DFT results

With MACE-MPA-0 (machine-learned potential), we obtain for the (100) surface of Rh2In2Sn in P4/mbm (3.5 Å film) a surface energy per unit area of 0.95 J/m2.
With r2SCAN meta-GGA, we obtain for the In5NiPd6 (001) surface in Immm (t_film = 6.5 Å) a DOS within ~0.2 eV of E_F of 0.461 states/eV per atom.
As measured, bulk YLiF4 (scheelite, I41/a) has a band gap of 10.0 eV. With GGA-PBEsol, we obtain for the scheelite YLiF4 (101) surface (t_film = 9.3 Å) (remark: doubtful: the cell's symmetry or starting geometry may have kept it from a lower structure) a calculated smallest valence-to-conduction band gap at the same k-point of 6.773 eV.
Calculations on ZnCaSbH in R-3m with optB88-vdW yield an electron effective mass m* of 0.66 m₀.
With HSE06 hybrid DFT, we obtain for Al2Ga2HgMgS6Se2 in P1 (remark: doubtful: it includes the strain energy of another functional's geometry) a ΔH_f of -0.95 eV/atom.
Calculations on a (010) film of AgIn5 (about 13 Å thick) with DFT-LDA (remark: doubtful) yield a DOS within ~0.2 eV of E_F of 0.390 states/eV per atom.
Calculations on Bi4Sb2S2Te7 in P1 with HSE06+D3(BJ) yield a calculated band gap of 0.57 eV.
With HSE06 hybrid DFT, we obtain for the Cu7Ag3 (110) surface in P4mm (t_film = 5.8 Å) a calculated band gap of 0.00 eV.